[LDA on r2SCAN+rVV10 geometries] slab model of the tetragonal HfO2 (100) surface (P42/nmc, free-standing, 8 cation layers), -1.5% biaxially strained bare slab, indexed to a 3.6 × 3.6 × 5.2 Å cell (remark: not checked against measurements): E_rel of the parent bulk at equal strain (ref. unstrained bulk m-phase, P21/c) = 109.0 meV per cation
[PBEsol on r2SCAN+rVV10 geometries] a free-standing (100) film of 8 cation layers cut from tetragonal (P42/nmc) Hf0.5Zr0.5O2, indexed on a 3.6 × 3.6 × 5.2 Å cell, Hf and Zr in alternate planes, at +3% biaxial strain, bare (remark: not checked against measurements): E_rel of the parent bulk at equal strain (ref. unstrained bulk m-phase, P21/c) = 155.0 meV per cation
[HSE06 on r2SCAN+rVV10 geometries] isolated slab with 8 metal-atom layers built from bulk ferroelectric Pca21 ZrO2 in the (011) orientation, polar direction c, strained -1.5% along both in-plane directions, no surface passivation, sides designated by the polarization of the bulk-truncated slab (remark: not checked against measurements): E_rel of the parent bulk at equal strain (ref. unstrained bulk m-phase, P21/c) = 77.4 meV per cation